| crystal | symmetry | case | functional | result |
|---|---|---|---|---|
| ZnAlAsSe | Pmn21 | temperature: 900, bands: hse06, carriers: holes, doping: 19 | AMSET without the carriers' screening of phonons (r2SCAN's bands fitted to HSE06's, with spin-orbit coupling) | Seebeck coefficient with 10¹⁹ holes per cm³ at 900 K by AMSET 454 μV/K; peak power factor with holes at 900 K by AMSET 13.7 μW/(cm K²); peak power factor with holes at 900 K by AMSET along the best axis 16.7 μW/(cm K²); ratio of the best axis's peak power factor with holes at 900 K by AMSET to the worst axis's at that doping 1.3; peak figure of merit with holes at 900 K for an assumed lattice 0.74 |
| orthorhombic SrZrO3 | Pnma, No. 62 | - | AMSET without the carriers' screening of phonons (r2SCAN's bands fitted to HSE06's, with spin-orbit coupling) | Seebeck coefficient with 10¹⁹ holes per cm³ at 900 K by AMSET 670 μV/K; rate at which polar phonons scatter holes in the pure crystal at 900 K 1089.8 per ps; share of polar phonons in the pure crystal's scattering of holes at 900 K 94 %; ratio of the best axis's peak power factor with holes at 900 K by AMSET to the worst axis's at that doping 1.2 |
| CaGeSe2 | R-3m, No. 166 | temperature: 900, bands: hse06, carriers: holes, doping: 19 | AMSET without the carriers' screening of phonons (r2SCAN's bands fitted to HSE06's, with spin-orbit coupling) | Seebeck coefficient with 10¹⁹ holes per cm³ at 900 K by AMSET 434 μV/K; peak power factor with holes at 900 K by AMSET 6.8 μW/(cm K²); peak power factor with holes at 900 K by AMSET along the best axis 8.3 μW/(cm K²); ratio of the best axis's peak power factor with holes at 900 K by AMSET to the worst axis's at that doping 2.2; peak figure of merit with holes at 900 K for an assumed lattice 0.38 |
| BaCu2SnS4 | P3_121, No. 152 | temperature: 900, bands: hse06, carriers: holes, doping: 19 | AMSET without the carriers' screening of phonons (r2SCAN's bands fitted to HSE06's, with spin-orbit coupling) | Seebeck coefficient with 10¹⁹ holes per cm³ at 900 K by AMSET 476 μV/K; peak power factor with holes at 900 K by AMSET 5.5 μW/(cm K²); peak power factor with holes at 900 K by AMSET along the best axis 6.6 μW/(cm K²); ratio of the best axis's peak power factor with holes at 900 K by AMSET to the worst axis's at that doping 1.9; peak figure of merit with holes at 900 K for an assumed lattice 0.42 |